{"formula": "amorphous SiO2 with 4.1 OH per nm²", "case": "band of the Si-O stretch of OH bonded to Si (mixed with the motion of the slab's own bonds; the lower in wavenumber of 2 such; one mode per cell) at the reacting site after the step O-H* + O-HfI3* → (O)2HfI2* + HI (earlier: HfI4 binds at O-H and loses I as HI), 1.5 nm² cell", "xc": "PBEsol", "remark": "such values missed their lab check in r2SCAN+rVV10; one small patch, and a learned potential made the glass; the product may have lower forms", "harmonic frequency ω [cm⁻¹]": 930}